## tetragonal (P4mm) BaTiO3(001) sandwiched between short-circuited Pt(001) electrodes, 17 cation layers, TiO2-terminated, -3% biaxial strain, fcc Pt strained to match the film, abrupt interfaces, single domain
PBEsol with a finer k-mesh on r2SCAN+rVV10 geometries results
remark: the same calculation in r2SCAN+rVV10 missed its lab check; a band edge is near the Fermi level in r2SCAN+rVV10, so carriers may spill into the film; includes any change in the interface's bonding
ferroelectric modulation of the electron barrier height (polarisation away from minus towards the electrode): 0.56 eV

## zinc-blende SiGe (space group F-43m), interstitial Sn, an ordered alloy, in the lowest form on its migration path
DFT-HSE06 results
remark: a rival form or path lies close; not checked against measurements
lowest eigenvalue of the elastic dipole tensor in charge state 0 (positive for lattice expansion): 10.8 eV
median of the three elastic dipole tensor eigenvalues for the defect with charge 0 (positive when the crystal tends to expand): 13.1 eV
largest principal value of the elastic dipole tensor in charge state 0 (positive for lattice expansion): 20.7 eV

## diamond cubic Si, Sn–vacancy pair (V_Si–Sn_Si), net magnetization 2 μB (q = 0), 1 μB (q = -1)
HISS results
remark: it has rearranged away from the named sites; the spin is unsure; such values missed their lab check
full width at half maximum of the emission band at 0 K for electron capture at charge 0: 0.08 eV
PL FWHM (0 K, hole capture, initial charge -1): 0.04 eV

## amorphous SiO2 surface model (OH coverage = 4.1 nm⁻²), band of the C-H stretch of CH2 bonded to C and N (the lower in wavenumber of 2 such; one mode per cell) at the reacting site after the step O-H* + Hf(NEtMe)4 → O-Hf(NEtMe)3* + HNEtMe, cell area 1.5 nm²
rev-vdW-DF2 results
remark: not checked against measurements; one small patch, and a learned potential made the glass; the product may have lower forms
out-of-plane IR intensity per cell: 15 km/mol

## CH3C(CH2)CH3 ligand detachment from Rh(CH3C(CH2)CH3)Cl2* to give RhCl2* and CH3C(CH2)CH3* on the Al/Rh termination of RhAl(110)
rev-vdW-DF2 results
remark: this method missed its lab check; no saddle, as the path falls straight to the products
ΔE_max of the proposed path vs. adsorbed reactant: 0.38 eV

## 2H-AlN, Mg on the Al site (Mg_Al), global-minimum configuration found for each charge state
DFT-r2SCAN results
remark: not checked against measurements
lowest eigenvalue of the elastic dipole tensor in charge state 0 (positive for lattice expansion): 0.9 eV
median of the three elastic dipole tensor eigenvalues for the defect with charge 0 (positive when the crystal tends to expand): 9.4 eV
largest principal value of the elastic dipole tensor in charge state 0 (positive for lattice expansion): 9.4 eV

## AlCl3/fluorinated β-Ga2O3(010) (F_t 2.9 nm⁻², F_br 8.7 nm⁻²), intact molecule, surface coverage 0.73 nm^-2
r2SCAN+rVV10 results
remark: the surface is metastable, as it has a lower form
shortest Cl-Ga bond length between adsorbate and surface: 2.48 Å
shortest Al-F bond length between adsorbate and surface: 1.74 Å
largest Δr(Al–Cl) upon adsorption: 0.121 Å

## free pair of neutral titanium and cadmium atoms, lowest-energy electronic solution found, vs. two non-interacting atoms
scalar-relativistic PBE0 results
remark: not checked against measurements
pair interaction energy at an interatomic distance of 2.2 Å: 1.124 eV
pair interaction energy at an interatomic distance of 2.4 Å: 0.254 eV
pair interaction energy at an interatomic distance of 2.6 Å: -0.133 eV